Relaxed structures from a DFT study of interstitial H at the As core of the perfect 60° dislocation in GaAs (F-43m)

They can include metastable forms and reference structures, such as a clean host or a free molecule. Learned potentials proposed many of the starting structures, and made any amorphous part.

The defect in the dipole's cell (As288Ga288H, charge +1), relaxed in r2SCAN:
577
Lattice="18.9511 -19.7375 -0.8986 22.6495 19.7375 0.508 0 0 16.0337" pbc="T T T"
As 24.832 -0.442 -0.237
As 23.029 -3.721 0.023
Ga 18.34 -2.887 0.033
Ga 25.331 -2.877 0.018
Ga 23.191 -6.185 0.146
As 20.663 -16.878 0.215
Ga 23.049 -16.063 0.206
As 23.203 -13.589 0.237
Ga 25.558 -12.768 0.228
As 25.613 -10.279 0.22
Ga 20.937 -9.469 0.23
As 20.886 -7.007 0.179
As 27.961 -6.913 0.199
As 16.098 -3.754 0.176
As 30.341 -3.434 0.187
Ga 16.125 -16.04 0.272
As 16.279 -13.588 0.335
Ga 18.586 -12.757 0.273
As 18.634 -10.304 0.287
Ga 27.953 -9.425 0.251
Ga 16.266 -6.197 0.271
Ga 30.304 -5.988 0.265
Ga 14.062 -9.457 0.41
As 13.995 -7.024 0.438
Ga 11.627 -2.979 0.45
As 11.025 -0.624 0.438
As 11.781 -10.273 0.508
Ga 32.876 -2.737 0.492
Ga 9.464 -6.386 0.597
As 7.152 -7.059 0.716
As 9.469 -4.003 0.668
As 40.445 -0.447 0.676
As 33.501 -0.316 0.739
Ga 35.908 0.453 0.693
Ga 7.891 0.37 0.811
As 36.459 2.877 0.836
Ga 5.129 -2.879 0.854
As 5.536 -0.436 0.978
Ga 32.143 3.973 1.005
Ga 34.446 7.056 0.959
Ga 1.232 0.424 1.067
As 8.805 2.723 1.053
As 29.907 3.112 1.138
As 32.136 6.361 1.056
Ga 11.368 3.463 1.24
As 11.318 6.013 1.236
Ga 27.567 7.068 1.233
As 27.523 9.487 1.25
Ga 29.813 10.272 1.156
As 25.32 6.181 1.347
Ga 13.662 6.929 1.314
As 13.663 9.448 1.265
Ga 16.009 10.272 1.341
Ga 22.975 10.27 1.344
As 16.064 12.76 1.348
Ga 25.316 13.571 1.33
As 16.279 2.839 1.445
Ga 25.456 3.737 1.406
As 18.419 6.15 1.398
Ga 20.723 6.978 1.396
As 20.672 9.438 1.369
As 23.017 12.726 1.372
Ga 18.424 13.555 1.391
As 25.472 16.023 1.404
As 23.223 2.853 1.497
Ga 18.581 3.685 1.481
As 18.617 16.02 1.455
Ga 20.991 16.857 1.462
As 14.418 -0.519 1.664
As 21.4 -0.451 1.748
Ga 16.675 0.392 1.694
Ga 23.648 0.417 1.728
As 28.279 -0.36 1.768
As 19.538 -3.728 2.046
Ga 21.813 -2.893 1.998
As 26.611 -3.66 2.066
Ga 28.954 -2.771 2.12
Ga 30.271 0.905 2.06
Ga 19.543 -16.035 2.222
Ga 22.048 -12.753 2.238
As 22.103 -10.286 2.233
Ga 24.43 -9.462 2.218
As 24.397 -6.986 2.165
Ga 19.711 -6.183 2.175
Ga 26.721 -6.139 2.185
Ga 14.927 -2.913 2.161
As 17.205 -16.891 2.259
As 19.718 -13.579 2.267
Ga 15.182 -12.727 2.349
As 29.12 -10.281 2.272
Ga 17.49 -9.469 2.291
As 17.432 -7.023 2.258
As 31.481 -6.877 2.301
As 15.201 -10.291 2.385
Ga 33.859 -6.118 2.448
Ga 10.641 -9.502 2.537
Ga 12.847 -6.196 2.46
As 12.706 -3.755 2.484
As 34.015 -3.634 2.502
As 10.606 -7.097 2.59
Ga 36.448 -2.86 2.564
Ga 6.047 -6.228 2.739
Ga 8.433 -3.153 2.68
As 36.966 -0.429 2.682
Ga 39.348 0.416 2.674
As 6.118 -3.803 2.842
As 8.486 -0.713 2.846
Ga 32.571 0.734 2.786
Ga 35.463 3.8 2.861
As 35.538 6.224 2.944
As 33.174 3.09 2.979
As 2.313 -0.44 3.091
Ga 4.722 0.423 3.11
As 5.258 2.845 3.123
Ga 7.703 3.628 3.062
As 7.775 6.119 3.132
Ga 31.003 7.118 3.083
As 30.971 9.52 3.137
Ga 28.767 3.905 3.16
As 28.725 6.312 3.221
Ga 10.141 6.948 3.193
Ga 12.498 10.336 3.244
As 12.712 2.765 3.301
As 14.905 6.147 3.341
As 24.112 9.444 3.342
Ga 26.391 10.287 3.271
As 26.406 12.719 3.319
H 7.075 -0.715 3.404
As 26.606 2.911 3.418
Ga 15.035 3.667 3.396
As 21.892 6.155 3.406
Ga 17.231 6.978 3.386
Ga 24.169 6.998 3.355
As 17.19 9.452 3.354
Ga 19.517 10.264 3.373
As 19.57 12.729 3.393
Ga 21.897 13.554 3.389
Ga 24.42 16.87 3.434
As 19.788 2.854 3.513
Ga 22.058 3.701 3.486
As 22.086 16.014 3.458
Ga 13.32 0.331 3.634
As 17.962 -0.449 3.712
Ga 20.21 0.409 3.704
Ga 27.054 0.496 3.724
As 24.836 -0.438 3.783
As 23.027 -3.717 4.033
Ga 18.362 -2.885 4.028
Ga 25.331 -2.874 4.028
As 20.652 -16.872 4.218
Ga 23.036 -16.047 4.215
As 23.2 -13.578 4.24
Ga 25.561 -12.773 4.234
As 25.614 -10.283 4.23
Ga 20.936 -9.466 4.234
As 20.885 -7.005 4.184
As 27.962 -6.919 4.215
Ga 23.19 -6.181 4.155
As 16.127 -3.756 4.152
As 30.34 -3.434 4.196
Ga 16.126 -16.039 4.274
As 16.279 -13.585 4.335
Ga 18.584 -12.75 4.277
As 18.631 -10.295 4.287
Ga 27.956 -9.436 4.272
Ga 16.284 -6.197 4.261
Ga 30.303 -5.99 4.278
Ga 14.071 -9.469 4.399
As 14.019 -7.041 4.411
As 11.783 -10.263 4.523
Ga 32.876 -2.737 4.5
Ga 9.482 -6.315 4.616
Ga 11.654 -2.953 4.583
As 7.172 -7.038 4.717
As 9.461 -3.907 4.691
As 40.414 -0.442 4.671
As 33.502 -0.316 4.744
Ga 35.911 0.449 4.699
Ga 9.328 0.477 4.768
As 36.462 2.873 4.843
Ga 5.089 -2.997 4.918
As 11.48 -0.516 4.95
As 9.03 2.891 5.043
Ga 32.143 3.976 5.014
Ga 34.444 7.063 4.97
Ga 1.176 0.438 5.057
As 29.907 3.117 5.148
As 32.136 6.366 5.066
Ga 11.434 3.7 5.198
As 11.358 6.165 5.216
Ga 27.572 7.076 5.243
Ga 29.827 10.289 5.161
As 5.609 -0.605 5.28
Ga 13.702 6.988 5.318
As 13.681 9.488 5.273
As 27.533 9.497 5.259
Ga 25.306 13.537 5.348
As 16.299 2.843 5.447
Ga 25.456 3.74 5.417
As 18.422 6.161 5.408
As 25.324 6.185 5.356
Ga 20.726 6.981 5.406
As 20.669 9.438 5.38
Ga 16.023 10.291 5.351
Ga 22.971 10.261 5.356
As 23.006 12.714 5.388
As 16.071 12.773 5.359
Ga 18.427 13.561 5.402
As 25.433 15.982 5.434
As 23.222 2.855 5.509
Ga 18.589 3.703 5.49
As 18.615 16.024 5.464
Ga 20.985 16.858 5.472
As 14.699 -0.509 5.636
Ga 16.867 0.422 5.707
Ga 23.635 0.417 5.745
As 21.381 -0.447 5.77
As 28.28 -0.358 5.782
Ga 21.81 -2.888 6.01
As 19.535 -3.729 6.056
As 26.611 -3.659 6.076
Ga 28.954 -2.771 6.13
Ga 30.271 0.91 6.069
Ga 19.539 -16.03 6.229
Ga 22.045 -12.747 6.243
As 22.1 -10.281 6.24
Ga 24.429 -9.463 6.227
As 24.396 -6.986 6.174
Ga 19.711 -6.184 6.182
Ga 26.72 -6.139 6.196
Ga 14.999 -2.91 6.15
As 17.202 -16.887 6.266
As 19.714 -13.573 6.272
As 29.121 -10.309 6.299
Ga 17.49 -9.467 6.296
As 17.431 -7.021 6.264
As 31.477 -6.885 6.313
Ga 15.185 -12.731 6.351
As 15.205 -10.298 6.382
Ga 12.898 -6.275 6.447
As 7.93 -0.607 6.421
Ga 10.636 -9.479 6.547
Ga 33.854 -6.121 6.46
As 12.823 -3.86 6.47
As 34.01 -3.637 6.512
As 10.617 -7.065 6.598
Ga 36.443 -2.861 6.575
Ga 8.327 -3.034 6.654
As 36.961 -0.43 6.693
Ga 39.342 0.42 6.686
Ga 6.055 -6.307 6.766
Ga 32.57 0.733 6.79
As 6.107 -3.904 6.879
Ga 12.791 0.313 6.859
Ga 35.464 3.797 6.866
As 35.541 6.221 6.948
As 33.176 3.088 6.984
As 2.19 -0.428 7.076
As 5.226 2.823 7.098
Ga 7.704 3.588 7.069
As 7.778 6.089 7.127
Ga 31.004 7.126 7.093
As 30.973 9.531 7.149
Ga 4.531 0.424 7.193
As 12.623 2.779 7.178
Ga 28.768 3.909 7.171
As 28.727 6.318 7.232
Ga 10.15 6.905 7.232
As 14.882 6.11 7.344
Ga 12.494 10.324 7.262
Ga 26.387 10.271 7.284
As 26.401 12.697 7.335
As 26.607 2.914 7.428
Ga 14.988 3.614 7.383
As 21.888 6.149 7.416
Ga 17.211 6.954 7.399
Ga 24.166 6.991 7.366
As 17.18 9.434 7.365
As 24.107 9.434 7.353
Ga 19.508 10.252 7.386
As 19.561 12.719 7.405
Ga 21.887 13.548 7.403
As 19.78 2.846 7.523
Ga 22.051 3.696 7.499
As 22.067 16.008 7.472
Ga 24.394 16.866 7.458
Ga 27.051 0.497 7.734
As 17.968 -0.468 7.762
As 24.831 -0.436 7.796
Ga 20.213 0.407 7.757
As 23.027 -3.717 8.042
Ga 25.33 -2.873 8.038
Ga 18.362 -2.912 8.053
As 20.649 -16.869 8.222
Ga 23.04 -16.04 8.206
As 23.197 -13.574 8.242
Ga 25.563 -12.787 8.235
As 25.614 -10.292 8.234
Ga 20.932 -9.462 8.242
As 20.881 -7.001 8.195
As 27.959 -6.922 8.223
Ga 23.188 -6.181 8.164
As 16.119 -3.764 8.192
As 30.337 -3.438 8.205
Ga 16.123 -16.035 8.282
As 16.277 -13.582 8.343
Ga 18.582 -12.747 8.283
As 18.628 -10.292 8.294
Ga 27.955 -9.439 8.282
Ga 16.286 -6.205 8.276
Ga 30.301 -5.994 8.287
Ga 14.083 -9.5 8.408
As 14.034 -7.084 8.428
As 11.785 -10.272 8.518
Ga 11.84 -2.961 8.514
Ga 32.871 -2.739 8.509
Ga 9.5 -6.168 8.589
As 9.526 -3.712 8.638
As 7.22 -7.014 8.744
As 40.392 -0.442 8.69
Ga 35.899 0.451 8.705
As 33.493 -0.317 8.751
Ga 8.02 0.324 8.831
Ga 5.133 -2.913 8.886
As 36.46 2.872 8.85
As 12.199 -0.591 8.954
Ga 32.144 3.971 9.02
Ga 34.444 7.056 8.972
As 5.642 -0.487 9.143
Ga 1.149 0.442 9.089
As 8.824 2.698 9.077
As 32.136 6.36 9.072
As 29.91 3.108 9.154
Ga 11.378 3.397 9.233
As 11.322 5.967 9.246
Ga 29.85 10.307 9.184
Ga 13.657 6.907 9.327
Ga 27.579 7.087 9.255
As 13.658 9.431 9.282
As 27.55 9.511 9.27
As 16.222 2.813 9.449
Ga 25.457 3.744 9.426
As 18.401 6.126 9.417
As 25.329 6.19 9.366
Ga 20.709 6.961 9.414
As 20.664 9.425 9.389
Ga 16.002 10.262 9.359
Ga 22.968 10.261 9.364
As 23.014 12.718 9.395
As 16.058 12.751 9.367
Ga 18.415 13.549 9.411
Ga 25.316 13.56 9.354
As 25.47 16.014 9.438
As 23.223 2.856 9.518
Ga 18.545 3.656 9.492
As 18.603 16.015 9.475
Ga 20.972 16.856 9.487
Ga 16.639 0.374 9.628
As 21.388 -0.452 9.798
As 28.28 -0.36 9.79
Ga 23.639 0.419 9.765
As 14.453 -0.728 9.942
Ga 21.814 -2.894 10.023
As 19.54 -3.733 10.079
As 26.61 -3.661 10.085
Ga 28.953 -2.773 10.139
Ga 30.273 0.904 10.085
Ga 19.535 -16.023 10.233
Ga 22.041 -12.742 10.247
As 22.097 -10.278 10.246
Ga 24.427 -9.465 10.23
As 24.394 -6.988 10.18
Ga 19.71 -6.19 10.201
Ga 26.719 -6.141 10.203
As 17.197 -16.884 10.274
As 19.711 -13.568 10.279
As 29.121 -10.333 10.297
Ga 17.491 -9.474 10.309
As 17.431 -7.028 10.282
As 31.474 -6.897 10.319
Ga 14.98 -3.091 10.268
Ga 15.187 -12.736 10.368
As 15.205 -10.304 10.406
Ga 10.617 -9.489 10.526
Ga 12.882 -6.367 10.465
Ga 33.849 -6.128 10.466
As 12.776 -3.984 10.485
As 34.004 -3.642 10.519
As 10.579 -7.079 10.565
Ga 36.434 -2.864 10.584
As 36.942 -0.431 10.701
Ga 39.311 0.425 10.692
Ga 6.078 -6.216 10.76
Ga 8.457 -3.047 10.75
Ga 32.574 0.733 10.805
As 6.168 -3.787 10.857
As 9.084 -0.692 10.924
Ga 35.466 3.796 10.876
As 33.177 3.088 10.994
As 35.541 6.22 10.954
As 2.239 -0.426 11.069
Ga 4.617 0.419 11.136
As 5.2 2.842 11.112
Ga 7.649 3.593 11.098
As 7.765 6.089 11.142
Ga 31 7.106 11.101
Ga 28.767 3.899 11.176
As 28.723 6.306 11.239
Ga 10.144 6.872 11.225
As 30.965 9.505 11.163
As 12.682 2.675 11.325
Ga 12.488 10.308 11.265
Ga 26.398 10.296 11.287
As 26.429 12.732 11.336
As 26.605 2.907 11.435
Ga 14.99 3.624 11.432
As 14.883 6.11 11.358
As 21.884 6.145 11.423
Ga 17.211 6.954 11.406
Ga 24.164 6.995 11.372
As 17.179 9.432 11.371
As 24.116 9.445 11.358
Ga 19.507 10.252 11.392
As 19.563 12.719 11.411
Ga 21.891 13.551 11.408
As 19.758 2.839 11.528
Ga 22.037 3.688 11.501
As 22.077 16.01 11.475
Ga 24.407 16.876 11.457
As 17.841 -0.469 11.736
Ga 20.123 0.389 11.732
Ga 27.052 0.493 11.744
As 24.835 -0.441 11.806
Ga 13.204 0.241 11.76
Ga 25.329 -2.877 12.047
As 23.026 -3.721 12.055
Ga 18.35 -2.894 12.058
As 20.637 -16.87 12.226
Ga 23.016 -16.024 12.213
As 23.19 -13.563 12.249
Ga 25.555 -12.774 12.243
As 25.611 -10.285 12.24
As 20.883 -7.009 12.21
As 27.962 -6.929 12.227
Ga 23.188 -6.185 12.174
As 30.339 -3.441 12.212
Ga 16.128 -16.038 12.298
Ga 18.585 -12.752 12.299
As 18.627 -10.297 12.311
Ga 20.934 -9.471 12.258
Ga 27.957 -9.449 12.283
Ga 16.286 -6.254 12.311
Ga 30.301 -5.998 12.292
As 16.144 -3.824 12.257
As 16.278 -13.583 12.362
Ga 14.075 -9.507 12.436
As 11.09 -0.704 12.402
As 11.774 -10.267 12.512
As 14.021 -7.094 12.465
Ga 11.651 -3.065 12.452
Ga 32.873 -2.74 12.519
Ga 9.462 -6.366 12.623
As 7.156 -7.061 12.742
As 9.45 -3.983 12.711
As 40.381 -0.442 12.679
Ga 35.909 0.45 12.726
As 33.5 -0.318 12.766
Ga 5.162 -2.871 12.883
As 36.463 2.874 12.862
Ga 8.171 0.355 12.957
Ga 32.144 3.968 13.03
Ga 34.44 7.06 12.974
As 5.728 -0.461 13.094
Ga 1.131 0.441 13.053
As 8.836 2.759 13.109
As 32.135 6.356 13.082
As 29.909 3.108 13.163
Ga 29.811 10.271 13.185
Ga 11.366 3.464 13.267
As 11.322 6.005 13.26
Ga 13.66 6.919 13.339
Ga 27.564 7.066 13.26
As 13.66 9.439 13.291
As 27.521 9.486 13.277
Ga 25.449 3.733 13.43
As 18.41 6.143 13.426
As 25.317 6.178 13.372
Ga 20.717 6.973 13.422
As 20.671 9.434 13.394
Ga 16.004 10.264 13.366
Ga 22.975 10.271 13.369
As 23.025 12.727 13.398
As 16.059 12.753 13.374
Ga 18.416 13.55 13.417
Ga 25.329 13.575 13.356
As 25.496 16.027 13.432
As 16.259 2.826 13.478
As 23.213 2.85 13.521
Ga 18.562 3.678 13.51
As 18.603 16.016 13.479
Ga 20.972 16.855 13.485
Ga 16.683 0.383 13.738
As 14.456 -0.547 13.81
As 21.35 -0.455 13.778
As 28.286 -0.363 13.795
Ga 23.612 0.411 13.754
Ga 21.803 -2.893 14.03
As 19.528 -3.728 14.085
As 26.612 -3.662 14.09
Ga 28.955 -2.775 14.145
Ga 30.274 0.905 14.091
Ga 24.428 -9.466 14.241
As 24.397 -6.99 14.188
Ga 19.706 -6.186 14.207
Ga 26.72 -6.14 14.206
Ga 14.932 -2.95 14.199
As 17.206 -16.889 14.289
Ga 19.546 -16.039 14.251
As 19.716 -13.581 14.294
Ga 22.048 -12.757 14.269
As 22.101 -10.289 14.261
As 29.121 -10.318 14.308
Ga 17.49 -9.482 14.329
As 17.433 -7.041 14.312
As 31.478 -6.889 14.327
Ga 15.183 -12.732 14.385
As 15.2 -10.298 14.431
Ga 12.864 -6.264 14.468
Ga 33.854 -6.124 14.474
As 12.734 -3.847 14.469
As 34.012 -3.638 14.528
Ga 10.637 -9.52 14.55
As 10.606 -7.122 14.601
Ga 36.445 -2.861 14.594
As 36.97 -0.43 14.718
Ga 39.357 0.417 14.715
Ga 6.066 -6.221 14.768
Ga 8.438 -3.092 14.754
Ga 32.573 0.733 14.814
As 6.144 -3.79 14.866
Ga 35.464 3.803 14.884
As 9.016 -0.716 15.016
As 2.2 -0.427 15.034
Ga 4.538 0.445 15.014
As 33.177 3.088 15.004
As 35.536 6.228 14.961
As 5.197 2.852 15.102
Ga 7.647 3.636 15.104
Ga 30.999 7.112 15.108
Ga 28.765 3.9 15.183
As 7.759 6.12 15.154
As 28.722 6.306 15.246
Ga 10.141 6.892 15.24
As 30.965 9.513 15.165
As 12.673 2.712 15.327
Ga 12.491 10.318 15.273
Ga 26.393 10.295 15.296
As 26.419 12.731 15.345
As 26.603 2.907 15.44
Ga 15.001 3.636 15.438
As 14.886 6.12 15.369
As 21.89 6.152 15.43
Ga 17.215 6.962 15.416
Ga 24.167 6.998 15.38
As 17.182 9.438 15.379
As 24.114 9.447 15.366
Ga 19.511 10.256 15.398
As 19.566 12.722 15.416
Ga 21.893 13.553 15.41
Ga 24.408 16.871 15.444
As 19.78 2.849 15.537
Ga 22.052 3.696 15.511
As 22.078 16.011 15.474
Ga 13.107 0.257 15.636
Ga 27.05 0.492 15.742
As 17.91 -0.452 15.778
Ga 20.172 0.403 15.755
